Simulation summary

At the r2SCAN level, the (010) surface of Cs2PdTe2 (space group Immm) (16.4 Å film) shows a CBM depth below vacuum of 3.35 eV.
At the TASK level, CsPdCl3 (110) (space group Ibam) (8.3 Å thick) shows a CBM depth below vacuum of 4.07 eV.
At the LDA level, LiLuTe2 (11-20) (space group R-3m) (18.9 Å thick) shows a CBM depth below vacuum of 4.07 eV.
According to r2SCAN, CaCdPH (11-20) (space group P6_3mc) (4.2 Å thick) has a CBM depth below vacuum of 2.47 eV.
According to PBEsol, the (001) surface of Ag2SO3 (silver sulfite) (space group P2_1/c) (14.1 Å thick) has a CBM depth below vacuum of 3.67 eV.
At the SCAN+rVV10 level, Na2CrF4 (010) (space group P2_1/c) (14.0 Å thick) shows a CBM depth below vacuum of 1.22 eV.
According to r²SCAN+D3(BJ), GaAl2N2P (11-20) (space group P3m1) (6.7 Å thick) has a CBM depth below vacuum of 3.82 eV.
At the HSE06 level, Ca2SnS4 (100) (space group Pbam) (10.6 Å thick) shows a CBM depth below vacuum of 4.38 eV.
According to PBEsol, the (001) surface of Ag2SeO4 (silver selenate) (space group Fddd) (15.7 Å thick) has a CBM depth below vacuum of 5.75 eV.
At the r²SCAN+D3(BJ) level, an ultrathin sheet of SbAsO3 (space group P2_1/c) (3 layers thick) shows a CBM depth below vacuum of 2.01 eV.
At the HSE06 level, MgIn2Po4 (101) (space group I-42m) (17.1 Å thick) shows a CBM depth below vacuum of 4.41 eV.
At the r2SCAN level, Sr2NbN3 (001) (space group C2/c) (6.2 Å thick) shows a CBM depth below vacuum of 1.99 eV.
According to rVV10, the (001) surface of SrZrO3 (strontium zirconate) (space group C2/c) (11.1 Å thick) has a CBM depth below vacuum of 2.18 eV.
According to HISS, the (11-20) surface of HgZn2S3 (space group P3m1) (3.9 Å film) has a CBM depth below vacuum of 3.38 eV.
At the r2SCAN level, the (11-20) surface of NaRhS2 (space group P-3m1) (9.0 Å film) shows a CBM depth below vacuum of 4.37 eV.
According to r2SCAN, Cu2AlBSe4 (100) (space group I-4) (5.4 Å thick) (remark: doubtful: the cells may differ in a second way, such as a distortion that only some of them made, so their differences needn't come from the stated change) has a CBM depth below vacuum of 4.74 eV.